Computed values

compound  case  functional  remark  vacuum work function [eV]
MoTaSe4  free-standing 2D crystal  DFT-PBE  -  4.86
WNbTe4  free-standing 2D crystal, both in-plane lattice constants changed by +1%  DFT-PBEsol  -  5.03
MoSeTe  free-standing 2D crystal, both in-plane lattice constants changed by +3%  DFT-PBEsol  -  4.81
HfMoS4  free-standing 2D crystal  DFT (LDA)  -  6.37
TiSnTaSe6  free-standing 2D crystal  DFT-PBEsol  doubtful  5.39
SnSTe  free-standing 2D crystal  DFT-PBE  doubtful  4.99
TiPtSTe3  free-standing 2D crystal, both in-plane lattice constants changed by +1.5%  r²SCAN+rVV10  doubtful  4.51
Nb2Se3S  free-standing 2D crystal, both in-plane lattice constants changed by +1.5%  DFT-PBE  doubtful  5.69
ZrTe5  free-standing 2D crystal, both in-plane lattice constants changed by +1.6%  DFT (r2SCAN)  -  4.58
TiSnS2Se2  free-standing 2D crystal, both in-plane lattice constants changed by +1.5%  DFT-PBE  -  6.03
PtMoSe4  free-standing 2D crystal  LDA+SOC  -  4.98
MoZrTaSe6  sheet  DFT (LDA)  doubtful  5.27
HfNbSe4  free-standing 2D crystal  DFT-PBE  -  4.98
Ca2FeO3Cl  free-standing 2D crystal  PW91  -  4.68
VS2  free-standing 2D crystal  DFT-PBE  -  5.90
Zr3GeSSe7  free-standing 2D crystal  DFT-PBEsol  doubtful  5.73